Task: estimate the r2SCAN+rVV10 result for monoclinic AgGeTeS (#8).
Answer: absorption of a small sphere in water (400 to 700 nm) 13 μm²/μm³ and absorption of a small sphere in water (700 to 1350 nm) 4.0 μm²/μm³

Q: What does r2SCAN give for La2Rh3CuSn4 (P-4m2)?
A: The absorption of a small sphere in water (400 to 700 nm) is 24 μm²/μm³ and the absorption of a small sphere in water (700 to 1350 nm) is 7.5 μm²/μm³.

Q: What does r2SCAN give for tetragonal TiNiRhGa (#119)?
A: The absorption of a small sphere in water (400 to 700 nm) is 9.7 μm²/μm³ and the absorption of a small sphere in water (700 to 1350 nm) is 3.6 μm²/μm³.

Task: estimate the r2SCAN result for Ti2PtGa (P4/mmm).
Answer: absorption of a small sphere in water (400 to 700 nm) 17 μm²/μm³ and absorption of a small sphere in water (700 to 1350 nm) 5.3 μm²/μm³

Task: estimate the r2SCAN result for La2MgNi4Si3 (P-4m2).
Answer: absorption of a small sphere in water (400 to 700 nm) 20 μm²/μm³ and absorption of a small sphere in water (700 to 1350 nm) 7.2 μm²/μm³

Q: What does r2SCAN give for tetragonal CaRhSn3 (#107)?
A: The absorption of a small sphere in water (400 to 700 nm) is 17 μm²/μm³ and the absorption of a small sphere in water (700 to 1350 nm) is 4.8 μm²/μm³.

Q: What does r2SCAN give for tetragonal SrNbIr (#129)?
A: The absorption of a small sphere in water (400 to 700 nm) is 14 μm²/μm³ and the absorption of a small sphere in water (700 to 1350 nm) is 8.3 μm²/μm³.

Task: estimate the r2SCAN result for tetragonal Pd4Ag3Zn (#139).
Answer: absorption of a small sphere in water (400 to 700 nm) 21 μm²/μm³ and absorption of a small sphere in water (700 to 1350 nm) 5.3 μm²/μm³

Task: estimate the r2SCAN result for monoclinic ZrPd2Zn2 (#12).
Answer: absorption of a small sphere in water (400 to 700 nm) 16 μm²/μm³ and absorption of a small sphere in water (700 to 1350 nm) 4.6 μm²/μm³

Task: estimate the r2SCAN+rVV10 result for DyPo (Fm-3m).
Answer: absorption of a small sphere in water (400 to 700 nm) 23 μm²/μm³ and absorption of a small sphere in water (700 to 1350 nm) 16 μm²/μm³

Task: estimate the r2SCAN result for tetragonal Nb14MoIr (#123).
Answer: absorption of a small sphere in water (400 to 700 nm) 12 μm²/μm³ and absorption of a small sphere in water (700 to 1350 nm) 3.8 μm²/μm³

Task: estimate the r2SCAN result for monoclinic Ta2RhSi2 (#12).
Answer: absorption of a small sphere in water (400 to 700 nm) 12 μm²/μm³ and absorption of a small sphere in water (700 to 1350 nm) 4.3 μm²/μm³

Q: What does r2SCAN give for Ba3Pt2Sn7 (Cmmm)?
A: The absorption of a small sphere in water (400 to 700 nm) is 20 μm²/μm³ and the absorption of a small sphere in water (700 to 1350 nm) is 5.7 μm²/μm³.

Task: estimate the r2SCAN result for tetragonal Mg2NbPt9 (#123).
Answer: absorption of a small sphere in water (400 to 700 nm) 9.7 μm²/μm³ and absorption of a small sphere in water (700 to 1350 nm) 3.2 μm²/μm³

Q: What does r2SCAN give for cubic Sr4YTi3O12 (#229)?
A: The absorption of a small sphere in water (400 to 700 nm) is 0.25 μm²/μm³ and the absorption of a small sphere in water (700 to 1350 nm) is 1.5 μm²/μm³.

Q: What does r2SCAN give for tetragonal LaMg6Ag2 (#123)?
A: The absorption of a small sphere in water (400 to 700 nm) is 12 μm²/μm³ and the absorption of a small sphere in water (700 to 1350 nm) is 3.3 μm²/μm³.

Q: What does r2SCAN+rVV10 give for Pd5SbSe2 (I4/mmm)?
A: The absorption of a small sphere in water (400 to 700 nm) is 19 μm²/μm³ and the absorption of a small sphere in water (700 to 1350 nm) is 5.7 μm²/μm³.

Task: estimate the r2SCAN result for tetragonal BaAu2Ge2 (#129).
Answer: absorption of a small sphere in water (400 to 700 nm) 21 μm²/μm³ and absorption of a small sphere in water (700 to 1350 nm) 6.8 μm²/μm³

Q: What does r2SCAN give for orthorhombic La2Pd5Ga3 (#72)?
A: The absorption of a small sphere in water (400 to 700 nm) is 20 μm²/μm³ and the absorption of a small sphere in water (700 to 1350 nm) is 5.5 μm²/μm³.

Task: estimate the r2SCAN result for hexagonal Fe3Sn2Ge (#191).
Answer: absorption of a small sphere in water (400 to 700 nm) 20 μm²/μm³ and absorption of a small sphere in water (700 to 1350 nm) 5.7 μm²/μm³

Q: What does r2SCAN+rVV10 give for orthorhombic RbCH4 (#62)?
A: The absorption of a small sphere in water (400 to 700 nm) is 12 μm²/μm³ and the absorption of a small sphere in water (700 to 1350 nm) is 55 μm²/μm³.

Task: estimate the r2SCAN result for cubic LiLu2Ir (#225).
Answer: absorption of a small sphere in water (400 to 700 nm) 18 μm²/μm³ and absorption of a small sphere in water (700 to 1350 nm) 9.3 μm²/μm³

Task: estimate the r2SCAN result for cubic Ni4AgIn (#216).
Answer: absorption of a small sphere in water (400 to 700 nm) 23 μm²/μm³ and absorption of a small sphere in water (700 to 1350 nm) 4.5 μm²/μm³

Q: What does r2SCAN give for monoclinic Zr5Co2 (#15)?
A: The absorption of a small sphere in water (400 to 700 nm) is 13 μm²/μm³ and the absorption of a small sphere in water (700 to 1350 nm) is 4.2 μm²/μm³.